With PBEsol ΔSCF on r2SCAN+rVV10 geometries, we obtain for a surface Ni atom (bonded to 9 Ni, and to N of the adsorbate; 0.1 Å above the adsorbate-free surface's top heavy atom; one of 3 alike) beside the adsorbed product of the step Ti(NMe2)4 → Ti(NMe2)3* + NMe2* on bare Ni(111) (coverage 1.20 per nm²) (remark: its lab check passed, but had no case like this; the product may have lower forms; about the mean of a spin-split line) a Ni 2p3/2 BE shift from the substrate signal of 0.05 eV.

Calculations on a surface Ni atom (bonded to 4 Si, and to F of the adsorbate; 0.1 Å above the adsorbate-free surface's top heavy atom) beside intact adsorbed SF4 on bare NiSi(010), in the setting Pnma, whose b is the shortest axis (coverage 0.89 per nm²) with RPBE ΔSCF on r2SCAN+rVV10 geometries (remark: its lab check passed, but had no case like this; the thin slab distorts; the surface is metastable, as it has a lower form; at best metastable, as a reacted form is lower) yield a Ni 2p3/2 BE shift from the substrate signal of -0.92 eV.